DFT results

Cd3Ag3Mg2 (P-6m2) (-0.8% uniaxial strain along [1-100]) was studied in PET-OMAD-S (machine-learned potential), where its strain energy equals 0.327 meV atom⁻¹ and its σ_uniaxial (tensile > 0) equals -0.716 GPa.

NiCo2Fe5 (Cmm2) (+2% uniaxial strain along [100]) was studied in EAM (force field), where its strain energy equals 1.073 meV atom⁻¹ and its σ_uniaxial (tensile > 0) equals 1.519 GPa.

AgLa2As2O (C2/m) (+1.6% uniaxial strain along [001], other dimensions held) was studied in DFT-r2SCAN, where its strain energy equals 1.444 meV atom⁻¹ and its σ_uniaxial (tensile > 0) equals 1.405 GPa.

β-Cr2N (-0.8% uniaxial strain along [0001]) was studied in CHGNet 0.3.0 (machine-learned potential), where its strain energy equals 0.175 meV atom⁻¹ and its σ_uniaxial (tensile > 0) equals -0.682 GPa.

Within SevenNet-0 (machine-learned potential), Rb2PdPtO4 (Amm2) (+2.4% biaxial strain in the (100) plane, other dimensions held) is found to have a strain energy of 4.397 meV atom⁻¹ and a mean in-plane stress (negative in compression) of 1.202 GPa.

Within EAM (force field), W3Ta2 (R-3m) (-4.5% uniaxial strain along [0001], other dimensions held) is found to have a strain energy of 51.48 meV atom⁻¹ and a σ_uniaxial (tensile > 0) of -23.79 GPa.

SnAuCu (I4/mmm) (+3% biaxial strain in the (001) plane) was studied in r2SCAN+SOC (remark: doubtful), where its strain energy equals 9.774 meV atom⁻¹.

Within DFT-PBEsol, Sr6AsP2At3 (C2/m) (-1% uniaxial strain along [100]) is found to have a strain energy of 0.557 meV atom⁻¹ and a σ_uniaxial (tensile > 0) of -0.480 GPa.

Ba3As2Sb (P-62m) (-2.4% biaxial strain in the (10-10) plane) was studied in DFT-PBEsol, where its strain energy equals 6.825 meV atom⁻¹ and its mean in-plane stress (negative in compression) equals -1.188 GPa.

BiTeS (C2/m) (+2% biaxial strain in the (001) plane) was studied in PET-OMAD-S (machine-learned potential), where its strain energy equals 2.117 meV atom⁻¹ and its mean in-plane stress (negative in compression) equals 0.617 GPa.

La2Ba2O5 (P21/c) (+1.5% biaxial strain in the (001) plane, other dimensions held) was studied in DFT-r2SCAN, where its strain energy equals 4.004 meV atom⁻¹ and its mean in-plane stress (negative in compression) equals 2.578 GPa.

ordered Hg0.5Zn0.5O (R-3m) (-2.4% biaxial strain in the (10-10) plane, other dimensions held) was studied in SevenNet-0 (machine-learned potential), where its strain energy equals 17.54 meV atom⁻¹ and its mean in-plane stress (negative in compression) equals -8.786 GPa.

Within MACE-MPA-0 (machine-learned potential), SrO2 (I4/mmm) (+1% uniaxial strain along [100]) is found to have a strain energy of 0.593 meV atom⁻¹ and a σ_uniaxial (tensile > 0) of 1.317 GPa.

Within DFT-PBEsol, Ag2GeS3 (Cmc21) (-2.4% uniaxial strain along [010]) is found to have a strain energy of 1.999 meV atom⁻¹ and a σ_uniaxial (tensile > 0) of -1.166 GPa.

Bi2O3 (P31c) (-3.6% biaxial strain in the (0001) plane, other dimensions held) was studied in DFT-PBEsol, where its strain energy equals 21.40 meV atom⁻¹ and its mean in-plane stress (negative in compression) equals -6.960 GPa.

Within r2SCAN+D3(BJ), C5H6N2O4 (P-1) (+3% biaxial strain in the (010) plane) is found to have a strain energy of 0.861 meV atom⁻¹ and a mean in-plane stress (negative in compression) of 0.505 GPa.

Within N12, Sn2Pb2SeS3 (Cmmm) (+0.5% uniaxial strain along [001]) is found to have a strain energy of 0.083 meV atom⁻¹ and a σ_uniaxial (tensile > 0) of 0.307 GPa.

Within r2SCAN+D3(BJ), ZrTe5 (Cmcm) (+1.5% uniaxial strain along [001]) is found to have a strain energy of 1.417 meV atom⁻¹ and a σ_uniaxial (tensile > 0) of 0.863 GPa.

Within MACE-MPA-0 (machine-learned potential), TaPt2Ni (I4/mmm) (+3% uniaxial strain along [001]) is found to have a strain energy of 10.32 meV atom⁻¹ and a σ_uniaxial (tensile > 0) of 7.594 GPa.

AgPd2RhMg4 (R-3m) (+2% biaxial strain in the (0001) plane) was studied in PET-OMat-S (machine-learned potential), where its strain energy equals 7.139 meV atom⁻¹ and its mean in-plane stress (negative in compression) equals 3.394 GPa.

Within GFN1-xTB (tight binding), Ge3Si4C3 (Cm) (+1.5% biaxial strain in the (100) plane) is found to have a strain energy of 4.604 meV atom⁻¹ and a mean in-plane stress (negative in compression) of 3.207 GPa.

Within r2SCAN+D3(BJ), BTe3O3F15 (P63/m) (+3% biaxial strain in the (0001) plane) is found to have a strain energy of 2.951 meV atom⁻¹ and a mean in-plane stress (negative in compression) of 0.962 GPa.

Within rev-vdW-DF2, Te2I (C2/m) (+2.25% shear strain between [001] and [010]) is found to have a strain energy of 0.812 meV atom⁻¹ and a shear stress of 0.305 GPa.

Within rSCAN, cubic perovskite SrSiO3 (-0.5% biaxial strain in the (001) plane) is found to have a strain energy of 0.687 meV atom⁻¹ and a mean in-plane stress (negative in compression) of -1.879 GPa.

Ti7Mn2 (C2/m) (+1.6% biaxial strain in the (001) plane) was studied in SevenNet-l3i5 (machine-learned potential), where its strain energy equals 3.448 meV atom⁻¹ and its mean in-plane stress (negative in compression) equals 2.204 GPa.

Bi3Sr4Li4Sb (I4mm) (+1.5% uniaxial strain along [100]) was studied in PET-OMAD-S (machine-learned potential), where its strain energy equals 1.125 meV atom⁻¹ and its σ_uniaxial (tensile > 0) equals 0.827 GPa.

Co5Zr (F-43m) (-3.6% uniaxial strain along [111]) was studied in DFT (LDA), where its strain energy equals 12.87 meV atom⁻¹ and its σ_uniaxial (tensile > 0) equals -10.15 GPa.

Ag5Cu3 (Amm2) (+1.6% uniaxial strain along [010]) was studied in EAM (force field), where its strain energy equals 0.557 meV atom⁻¹ and its σ_uniaxial (tensile > 0) equals 0.674 GPa.

Within DFT-r2SCAN, MoN (P63/mmc) (+2.4% uniaxial strain along [1-100], other dimensions held) (remark: doubtful) is found to have a strain energy of 10.89 meV atom⁻¹.

AgHf (P4/nmm) (+1.5% shear strain between [100] and [001]) was studied in CHGNet 0.3.0 (machine-learned potential), where its strain energy equals 0.598 meV atom⁻¹ and its shear stress equals 0.638 GPa.

Within DFT-PBEsol, TiZr2HfO8 (C222) (+3% biaxial strain in the (010) plane, other dimensions held) is found to have a strain energy of 30.81 meV atom⁻¹ and a mean in-plane stress (negative in compression) of 11.78 GPa.

YNa2KCl6 (R3) (+1.5% biaxial strain in the (0001) plane) was studied in DFT-PBEsol, where its strain energy equals 0.656 meV atom⁻¹ and its mean in-plane stress (negative in compression) equals 0.460 GPa.